First-principles data

compound & space group & theory & average nickel spin moment with its induced spin polarisation included [Bohr magnetons] \\
\hline
La2NiO3F2 & Cccm & DFT (r2SCAN) & 1.86 \\